[r²SCAN+rVV10] monoclinic ordered Zr₀.₅Ti₀.₅Se₂ [P2/m]: exfoliation energy (E_exf) = 20.2 meV/Å^2, exfoliation energy = 79 meV/atom, ionisation energy of the monolayer = 5.63 eV, monolayer electron affinity = 5.46 eV
[r²SCAN+rVV10] monoclinic Ag1 Br8 Cd3 [C2/m]: exfoliation energy (E_exf) = 13.2 meV/Å^2, exfoliation energy = 60 meV/atom, ionisation energy of the monolayer = 6.97 eV, monolayer electron affinity = 6.84 eV
[r²SCAN+U+rVV10] orthorhombic Br6 Na1 O2 W2 [Imm2]: exfoliation energy (E_exf) = 14.2 meV/Å^2, exfoliation energy = 54 meV/atom, exfoliation energy relative to a lower-energy bulk stacking = 14.8 meV/Å^2, density of states D(EF) of the free-standing layer = 0.10 per eV per atom, monolayer work function = 5.64 eV
[r²SCAN+rVV10] monoclinic Ca1 Cl1 H1 S1 [C2/m]: exfoliation energy (E_exf) = 10.4 meV/Å^2, exfoliation energy = 40 meV/atom, exfoliation energy relative to a lower-energy bulk stacking = 12.2 meV/Å^2, ionisation energy of the monolayer = 6.18 eV